First-principles data

r²SCAN run on monoclinic Y₄PSe₂S (P2/m) finished: energy of formation = -2.13 eV per atom
PET-OMAD-S+D3(BJ) (machine-learned potential) run on triclinic Al₅GaN₅As (P1) finished: energy of formation = -1.01 eV per atom